DFT results

Compound  Case  Functional  Average length of the stretching bonds [Å]
hydroxylated α-cristobalite SiO$_{2}$(101) (single silanols, 4.9 OH/nm²)  band of the O-H stretch of hydrogen-bonded OH bonded to Hf and Si (one mode per cell) at the reacting site before the step O-HfCl3* + glycol → O-HfCl2(OCH2CH2OH)* + HCl (earlier: HfCl4 binds at O-H and loses Cl as HCl), 1.6 nm² per periodic cell  rev-vdW-DF2  0.990